Relaxed structures from a DFT study of perovskite GdScO3; (111) film at +2% biaxial strain

They can include metastable forms, forms that only their symmetry keeps from distorting, and reference structures, such as a clean host or a free molecule. Many lattices were held, and may come from another functional. Learned potentials proposed many of the starting structures, and made any amorphous part.

A crystal, started in the perovskite structure (GdScO3), relaxed in PBEsol while clamped as a (111) film:
{"group": "P2_1/c", "cell": {"a": 5.438, "b": 5.682, "c": 9.558, "beta": 122.86}, "sites": [["Gd", "4e", 0.2758, 0.5607, 0.2538], ["O", "4e", 0.126, 0.5515, 0.751], ["O", "4e", 0.2669, 0.1996, 0.5704], ["O", "4e", 0.369, 0.6963, 0.5646], ["Sc", "2a", 0, 0, 0], ["Sc", "2d", 0.5, 0, 0.5]]}

A crystal, started in the perovskite structure (GdScO3), relaxed in r2SCAN+rVV10 while clamped as a (111) film:
{"group": "P2_1/c", "cell": {"a": 5.457, "b": 5.697, "c": 9.578, "beta": 122.88}, "sites": [["Gd", "4e", 0.2739, 0.5599, 0.2536], ["O", "4e", 0.1273, 0.5509, 0.7511], ["O", "4e", 0.2635, 0.1982, 0.5689], ["O", "4e", 0.3695, 0.6951, 0.5636], ["Sc", "2a", 0, 0, 0], ["Sc", "2d", 0.5, 0, 0.5]]}

A crystal, started in the perovskite structure (GdScO3), relaxed in LDA while clamped as a (111) film:
{"group": "P2_1/c", "cell": {"a": 5.397, "b": 5.631, "c": 9.457, "beta": 122.87}, "sites": [["Gd", "4e", 0.2756, 0.5616, 0.2539], ["O", "4e", 0.1271, 0.5502, 0.7513], ["O", "4e", 0.2661, 0.1996, 0.5699], ["O", "4e", 0.3687, 0.696, 0.5641], ["Sc", "2a", 0, 0, 0], ["Sc", "2d", 0.5, 0, 0.5]]}
